Within r2SCAN+rVV10, antipolar orthorhombic (Pbca) Hf0.5Zr0.5O2 co-doped with 12.5 cat.% Al and 12.5 cat.% Ta (no applied stress, one SQS realization with cell contents Hf12Zr12Al4Ta4O64) is found to have an effective coordination number of Al of 5.2, a mean bond length of Al of 1.948 Å, an effective coordination number of Hf of 6.8, a mean bond length of Hf of 2.128 Å, an effective coordination number of Zr of 6.7 and a mean bond length of Zr of 2.138 Å.
a Ga DB backed by three N atoms near the GaN(0001)/HfO2 interface (0.7 Å into the GaN from interface 1, the Ga face, (0001), of GaN against HfO2, total charge 0, reaction: Ga• + H2 → Ga-H + H) was studied in HSE06 (remark: one path at one site in one model; the end was held apart, and is no minimum; the released atom ends up bonded, not free; not checked against measurements), where its reaction energy (final less initial state) equals 0.87 eV.
A Si substitutional on B in cubic BN (F-43m) (charge state +1) was studied in r2SCAN (remark: such values missed their lab check, which had only other elements), where its initial-state B 1s binding-energy shift from the perfect crystal (mean over 12 atoms 2.6 Å from the defect's centre) equals 0.84 eV.
e + RhOI → I + RhO+ + 2e (dissociative ionization, gas phase) was studied in CCSD(T)//ωB97X-D3(BJ) (remark: not checked against measurements; some of this molecule's thresholds have a large triples correction), where its thermochemical threshold energy at 0 K equals 10.96 eV.
Within a collision-limit estimate on r2SCAN-D4//PBE0-D3(BJ), the gas-phase reaction AuCl → Au + Cl (remark: not checked against measurements) is found to have a log10 of an upper bound on the high-pressure rate constant in s⁻¹ (200 °C) of -18.3, a log10 of an upper bound on the high-pressure rate constant in s⁻¹ (300 °C) of -12.6 and a log10 of an upper bound on the high-pressure rate constant in s⁻¹ (400 °C) of -8.5.
Within r2SCAN + Landauer transport, Si at the Σ11 (113)[1-10] symmetric tilt grain boundary in fcc Rh (substituting for Rh, 2.78 solute atoms per nm²) (remark: this method missed its lab check on pure metals' clean boundaries; may not be converged) is found to have a specific resistance added to the clean boundary's of 0.139 fΩ m², a specific resistance of 0.333 fΩ m², a mean electron reflection probability of 44.0 % and a Landauer conductance per area of 1.322 ×10¹⁵ S/m².
Within PBEsol on HSE06 geometries, a C–H defect pair (C_Si–H_i) in 4H-SiC (P6_3mc) (4H polytype, charge 0, spin 1/2, on the hexagonal site of Si, about Cs symmetry, nucleus: C with 1 H at 1.09 Å and 3 Si at 1.85 Å, 2.74 Å from the atom with the most spin) is found to have an isotropic ¹³C hyperfine coupling a of 42.8 MHz, an axial ¹³C hyperfine coupling b (A∥ = a + 2b) of 4.85 MHz and a net spin on the atom (in its Voronoi cell) of 0.041 electrons.
Within rev-vdW-DF2//r2SCAN+rVV10, the reaction HfCp(OMe)3 → Hf(C5H5)(OMe)2* + OMe* (opening one of the surface's Si-Si bonds; HfCp(OMe)3 = (cyclopentadienyl)trimethoxohafnium) on H-passivated Si(100)-2×1 with each dimer atom bonded to one H (slab cell with a surface area of 1.18 nm²) (remark: r2SCAN+rVV10 missed its lab check on barriers; a lower path may exist) is found to have an activation barrier (from the adsorbed state) of 2.08 eV and a transition-state energy (relative to the separated reactants) of 1.56 eV.
a V_O in an m-HfO2(010) stack with Mo(110) electrodes on both sides and 5.6 excess O/nm² (in m-HfO2, 4.3 Å from the outermost atomic plane of the electrode at interface 2, coordinated by 4 Hf, 9.4×10¹³ cm⁻²) was studied in HSE06 (remark: one site in one model; only metastable here; only its sign was checked against measurements), where its shift of the electron barrier (positive if the effective work function rises) equals -0.03 eV.
An In atom (with a share of the trapped electrons; neighbours O at 2.17 and 2.22 Å; nearest metal Zn at 3.21 Å; 3.54 Å from the defect) at interstitial H (charge -1; as a hydroxyl; nearest metals Ga at 2.4 Å, Ga at 2.5 Å, Zn at 2.5 Å, Zn at 3.2 Å and In at 3.4 Å) in low-density a-InGaZnO4 (ρ = 4.75 g/cm³) was studied in r2SCAN (remark: not checked against measurements; a learned potential made the glass; metals trap two of the electrons, and in HSE06 such forms are almost never as stable as charge +1; includes a lasting rearrangement of the glass; without the cell's charged background, about 0.2 eV higher per unit of positive charge; with the core hole its sign may differ), where its initial-state In 1s binding-energy shift (relative to its element's mean in the defect-free film) equals -0.15 eV and its initial-state In 1s binding-energy shift (relative to the same atom without the defect) equals -0.67 eV.
Within ωB97X-D3(BJ), gaseous GaCl(NEtMe)⁻ (singlet, anion of: chloro(ethylmethylamido)gallium) is found to have a Hirshfeld charge on the Ga atom of -0.07 e, a Hirshfeld charge on the Cl atom of -0.46 e and a Hirshfeld charge on the ethylmethylamido ligand of -0.46 e.
Si impurity at the hcp Ru (20-21)[1-210] symmetric tilt GB (on Ru sites, solute coverage 4.18 atoms/nm²) was studied in LAK + Landauer transport (remark: the same calculation in r2SCAN missed its lab check on pure metals' clean boundaries; may not be converged), where its specific resistance added to the clean boundary's equals 0.23 fΩ m², its specific resistance equals 0.696 fΩ m², its mean electron reflection probability equals 51.1 % and its Landauer conductance per area equals 0.7350 ×10¹⁵ S/m².